Crystal & System & Functional & r_H–F (forming bond) [Å] & Mayer's bond order for the nascent hydrogen-fluorine bond \\
\hline
the transition state of the gas-phase protolysis RuO(OH)F3 + H2O → RuO(OH)2F2 + HF & singlet path & ωB97X-D3(BJ) & 1.17 & 0.45 \\